First-principles data

According to r²SCAN+rVV10, the band of the bend of OH bonded to Si (mixed with the Si-O stretch of OH bonded to Si; motion of the slab's own bonds; one mode per cell) at the reacting site before the step O-H* + Ru(EtCp)(dmpd) → O-Ru(dmpd)* + EtCpH (dmpd = 2,4-dimethylpentadienyl) on SiO2(101) (α-cristobalite, 4.9 single silanols/nm²) (cell covering 1.6 square nanometres) has a contribution of the assigned motion to the band of 61 %. According to r²SCAN+rVV10, the band of the bend of OH bonded to two Zn (the lower in wavenumber of 2 such; one mode per cell) at the reacting site before the step O-SiH3* + H2O → O-SiH2(OH)* + H2 (earlier: SiH3(NiPr2) binds at O-H and loses NiPr2 as HNiPr2) on amorphous InGaZnO4 surface with 6.9 OH groups per nm² (cell covering 1.2 square nanometres) (remark: one small patch, and a learned potential made the glass) has a contribution of the assigned motion to the band of 72 %.